Within r²SCAN, ClCs2F2 in No. 140 is found to have an energy of formation of -2.25 eV per atom.

Within r²SCAN, MnSiTh in No. 62 is found to have a density of 8.48 g/cm³, an energy above competing phases of -6 meV/atom, a cohesive energy of 5.17 eV/atom and a states at Fermi level of 0.46 per eV per atom.

SrNi2Zn2 in I4/mmm was studied in r²SCAN, where its net moment equals 0.00 μB per atom.

Within HSEsol, Cs2PtSb2 in No. 63 is found to have a calculated band gap of 1.24 eV.